Computed values

| Formula | Space group | System | Method | Remark | Result |
|---|---|---|---|---|---|
| molybdenum monocarbide (MoC) | P6̄m2 | tantalum on the molybdenum site (TaMo), element-rich limits at μi = μi(pure element) or where a vacancy formation energy reaches zero, other compounds neglected | RPBE on r2SCAN geometries | not checked against measurements | solution energy of Ta under Mo-rich conditions, relative to bulk Ta -0.18 eV; solution energy of Ta under C-rich conditions, relative to bulk Ta -0.55 eV |
| Nb₄N₃ | I4/mmm | interstitial iron atom (Feᵢ) | optB86b-vdW on r2SCAN geometries | not checked against measurements | Fe defect formation energy (reference: elemental bulk Fe) 2.89 eV |
| niobium disilicide (NbSi₂) | P6₂22 | iridium on the niobium site (IrNb) | optB86b-vdW on r2SCAN geometries | not checked against measurements | Ir impurity formation energy, referenced to bulk Ir and bulk Nb 1.22 eV |
| dititanium nitride (Ti₂N) | P4₂/mnm | interstitial helium atom (Heᵢ), ground-state site, source gas: He | RPBE on rescaled r2SCAN geometries | not checked against measurements | E_sol (no ZPE) 3.25 eV; solution energy including r2SCAN zero-point energy 3.31 eV |